Simulation summary

With HSE06 + Boltzmann transport with a constant mean free path, we obtain for ScCu<sub>2</sub> in #139 (relaxed using the r2SCAN functional) (remark: not checked against measurements) a [ρ(B) − ρ(0)]/ρ(0) (orbital, B ⊥ J, mean of three axes, Bλ = 100 T nm) of 0.45 %, a [ρ(B) − ρ(0)]/ρ(0) (orbital, B ⊥ J, mean of three axes, Bλ = 1000 T nm) of 18 %, a longitudinal orbital magnetoresistance Δρ/ρ at Bℓ = 100 T nm, averaged over three axes of 0.20 % and a longitudinal orbital magnetoresistance Δρ/ρ at Bℓ = 1000 T nm, averaged over three axes of 9.9 %. With r2SCAN+SOC + Boltzmann transport with a constant mean free path, we obtain for Li<sub>3</sub>Tl in #225 (relaxed using the r2SCAN functional) (remark: not checked against measurements) a [ρ(B) − ρ(0)]/ρ(0) (orbital, B ⊥ J, mean of three axes, Bλ = 100 T nm) of 0.27 %, a [ρ(B) − ρ(0)]/ρ(0) (orbital, B ⊥ J, mean of three axes, Bλ = 1000 T nm) of 16 %, a longitudinal orbital magnetoresistance Δρ/ρ at Bℓ = 100 T nm, averaged over three axes of 0.16 % and a longitudinal orbital magnetoresistance Δρ/ρ at Bℓ = 1000 T nm, averaged over three axes of 9.7 %. Calculations on WAl<sub>12</sub> in #204 (relaxed using the r2SCAN functional) with PBEsol + Boltzmann transport with a constant mean free path (remark: not checked against measurements) yield a [ρ(B) − ρ(0)]/ρ(0) (orbital, B ⊥ J, mean of three axes, Bλ = 100 T nm) of 4.6 %, a [ρ(B) − ρ(0)]/ρ(0) (orbital, B ⊥ J, mean of three axes, Bλ = 1000 T nm) of 110 %, a longitudinal orbital magnetoresistance Δρ/ρ at Bℓ = 100 T nm, averaged over three axes of 2.7 % and a longitudinal orbital magnetoresistance Δρ/ρ at Bℓ = 1000 T nm, averaged over three axes of 42 %. With LAK + Boltzmann transport with a constant mean free path, we obtain for MoPt2 in Immm (r2SCAN structure, axes a < b < c) (remark: not checked against measurements; the lattice has imaginary phonons at 295 K in one or more functionals) a [ρ(B) − ρ(0)]/ρ(0) (orbital, B ⊥ J, mean of three axes, Bλ = 100 T nm) of 0.76 %, a [ρ(B) − ρ(0)]/ρ(0) (orbital, B ⊥ J, mean of three axes, Bλ = 1000 T nm) of 25 %, a longitudinal orbital magnetoresistance Δρ/ρ at Bℓ = 100 T nm, averaged over three axes of 0.36 % and a longitudinal orbital magnetoresistance Δρ/ρ at Bℓ = 1000 T nm, averaged over three axes of 13 %. Calculations on NaSn<sub>5</sub> in #113 (relaxed using the r2SCAN functional) with r2SCAN + Boltzmann transport with a constant mean free path (remark: not checked against measurements) yield a [ρ(B) − ρ(0)]/ρ(0) (orbital, B ⊥ J, mean of three axes, Bλ = 100 T nm) of 3.4 %, a [ρ(B) − ρ(0)]/ρ(0) (orbital, B ⊥ J, mean of three axes, Bλ = 1000 T nm) of 140 %, a longitudinal orbital magnetoresistance Δρ/ρ at Bℓ = 100 T nm, averaged over three axes of 0.97 % and a longitudinal orbital magnetoresistance Δρ/ρ at Bℓ = 1000 T nm, averaged over three axes of 13 %. With r2SCAN + Boltzmann transport with a constant mean free path, we obtain for alpha-Zr in P63/mmc (r2SCAN structure) (remark: not checked against measurements) a [ρ(B) − ρ(0)]/ρ(0) (orbital, B ⊥ J, mean of three axes, Bλ = 100 T nm) of 0.68 %, a [ρ(B) − ρ(0)]/ρ(0) (orbital, B ⊥ J, mean of three axes, Bλ = 1000 T nm) of 26 %, a longitudinal orbital magnetoresistance Δρ/ρ at Bℓ = 100 T nm, averaged over three axes of 0.26 % and a longitudinal orbital magnetoresistance Δρ/ρ at Bℓ = 1000 T nm, averaged over three axes of 6.2 %. With LAK + Boltzmann transport with a constant mean free path, we obtain for HfPtAl in #190 (relaxed using the r2SCAN functional) (remark: not checked against measurements) a [ρ(B) − ρ(0)]/ρ(0) (orbital, B ⊥ J, mean of three axes, Bλ = 100 T nm) of 1.7 %, a [ρ(B) − ρ(0)]/ρ(0) (orbital, B ⊥ J, mean of three axes, Bλ = 1000 T nm) of 49 %, a longitudinal orbital magnetoresistance Δρ/ρ at Bℓ = 100 T nm, averaged over three axes of 0.67 % and a longitudinal orbital magnetoresistance Δρ/ρ at Bℓ = 1000 T nm, averaged over three axes of 13 %. With r2SCAN + Boltzmann transport with a constant mean free path, we obtain for CaPt2 in P63/mmc (r2SCAN structure) (remark: not checked against measurements) a [ρ(B) − ρ(0)]/ρ(0) (orbital, B ⊥ J, mean of three axes, Bλ = 100 T nm) of 2.5 %, a [ρ(B) − ρ(0)]/ρ(0) (orbital, B ⊥ J, mean of three axes, Bλ = 1000 T nm) of 75 %, a longitudinal orbital magnetoresistance Δρ/ρ at Bℓ = 100 T nm, averaged over three axes of 1.2 % and a longitudinal orbital magnetoresistance Δρ/ρ at Bℓ = 1000 T nm, averaged over three axes of 17 %. Calculations on SrNiGe<sub>2</sub> in #63 (r2SCAN-relaxed structure, c < a < b) with LAK + Boltzmann transport with a constant mean free path (remark: not checked against measurements) yield a [ρ(B) − ρ(0)]/ρ(0) (orbital, B ⊥ J, mean of three axes, Bλ = 100 T nm) of 1.8 %, a [ρ(B) − ρ(0)]/ρ(0) (orbital, B ⊥ J, mean of three axes, Bλ = 1000 T nm) of 47 %, a longitudinal orbital magnetoresistance Δρ/ρ at Bℓ = 100 T nm, averaged over three axes of 0.69 % and a longitudinal orbital magnetoresistance Δρ/ρ at Bℓ = 1000 T nm, averaged over three axes of 16 %. Calculations on Nb2SnC MAX phase in P63/mmc (r2SCAN structure) with LAK + Boltzmann transport with a constant mean free path (remark: not checked against measurements) yield a [ρ(B) − ρ(0)]/ρ(0) (orbital, B ⊥ J, mean of three axes, Bλ = 100 T nm) of 0.65 %, a [ρ(B) − ρ(0)]/ρ(0) (orbital, B ⊥ J, mean of three axes, Bλ = 1000 T nm) of 23 %, a longitudinal orbital magnetoresistance Δρ/ρ at Bℓ = 100 T nm, averaged over three axes of 0.22 % and a longitudinal orbital magnetoresistance Δρ/ρ at Bℓ = 1000 T nm, averaged over three axes of 6.3 %. With r2SCAN + Boltzmann transport with a constant mean free path, we obtain for NaCu<sub>4</sub>S<sub>4</sub> in #164 (relaxed using the r2SCAN functional) (remark: not checked against measurements) a [ρ(B) − ρ(0)]/ρ(0) (orbital, B ⊥ J, mean of three axes, Bλ = 100 T nm) of 1.0 %, a [ρ(B) − ρ(0)]/ρ(0) (orbital, B ⊥ J, mean of three axes, Bλ = 1000 T nm) of 45 %, a longitudinal orbital magnetoresistance Δρ/ρ at Bℓ = 100 T nm, averaged over three axes of 1.6 % and a longitudinal orbital magnetoresistance Δρ/ρ at Bℓ = 1000 T nm, averaged over three axes of 34 %. Calculations on ZrIrSn in #189 (relaxed using the r2SCAN functional) with r2SCAN+SOC + Boltzmann transport with a constant mean free path (remark: not checked against measurements) yield a [ρ(B) − ρ(0)]/ρ(0) (orbital, B ⊥ J, mean of three axes, Bλ = 100 T nm) of 0.64 %, a [ρ(B) − ρ(0)]/ρ(0) (orbital, B ⊥ J, mean of three axes, Bλ = 1000 T nm) of 43 %, a longitudinal orbital magnetoresistance Δρ/ρ at Bℓ = 100 T nm, averaged over three axes of 0.15 % and a longitudinal orbital magnetoresistance Δρ/ρ at Bℓ = 1000 T nm, averaged over three axes of 5.7 %. With r2SCAN + Boltzmann transport with a constant mean free path, we obtain for MoRhP in #62 (r2SCAN-relaxed structure, b < a < c) (remark: not checked against measurements) a [ρ(B) − ρ(0)]/ρ(0) (orbital, B ⊥ J, mean of three axes, Bλ = 100 T nm) of 2.1 %, a [ρ(B) − ρ(0)]/ρ(0) (orbital, B ⊥ J, mean of three axes, Bλ = 1000 T nm) of 66 %, a longitudinal orbital magnetoresistance Δρ/ρ at Bℓ = 100 T nm, averaged over three axes of 0.84 % and a longitudinal orbital magnetoresistance Δρ/ρ at Bℓ = 1000 T nm, averaged over three axes of 20 %. With r2SCAN+SOC + Boltzmann transport with a constant mean free path, we obtain for Ag<sub>2</sub>ScAl in #225 (relaxed using the r2SCAN functional) (remark: not checked against measurements) a [ρ(B) − ρ(0)]/ρ(0) (orbital, B ⊥ J, mean of three axes, Bλ = 100 T nm) of 0.84 %, a [ρ(B) − ρ(0)]/ρ(0) (orbital, B ⊥ J, mean of three axes, Bλ = 1000 T nm) of 44 %, a longitudinal orbital magnetoresistance Δρ/ρ at Bℓ = 100 T nm, averaged over three axes of 0.33 % and a longitudinal orbital magnetoresistance Δρ/ρ at Bℓ = 1000 T nm, averaged over three axes of 6.0 %. Calculations on C15 NaPt<sub>2</sub> (relaxed using the r2SCAN functional) with PBEsol + Boltzmann transport with a constant mean free path (remark: not checked against measurements) yield a [ρ(B) − ρ(0)]/ρ(0) (orbital, B ⊥ J, mean of three axes, Bλ = 100 T nm) of 1.5 %, a [ρ(B) − ρ(0)]/ρ(0) (orbital, B ⊥ J, mean of three axes, Bλ = 1000 T nm) of 37 %, a longitudinal orbital magnetoresistance Δρ/ρ at Bℓ = 100 T nm, averaged over three axes of 0.65 % and a longitudinal orbital magnetoresistance Δρ/ρ at Bℓ = 1000 T nm, averaged over three axes of 13 %. Calculations on hexagonal close-packed Re (relaxed using the r2SCAN functional) with LAK + Boltzmann transport with a constant mean free path (remark: not checked against measurements; the lattice has imaginary phonons at 295 K in one or more functionals) yield a [ρ(B) − ρ(0)]/ρ(0) (orbital, B ⊥ J, mean of three axes, Bλ = 100 T nm) of 1.2 %, a [ρ(B) − ρ(0)]/ρ(0) (orbital, B ⊥ J, mean of three axes, Bλ = 1000 T nm) of 29 %, a longitudinal orbital magnetoresistance Δρ/ρ at Bℓ = 100 T nm, averaged over three axes of 0.60 % and a longitudinal orbital magnetoresistance Δρ/ρ at Bℓ = 1000 T nm, averaged over three axes of 13 %.